Simulation summary

Within r2SCAN+SOC, the Mg-Ir-Sn compound MgIr2Sn2 [No. 129] (remark: doubtful: it includes the strain energy of another functional's geometry) is found to have an E − E(P-3m1) of 208.3 meV/atom.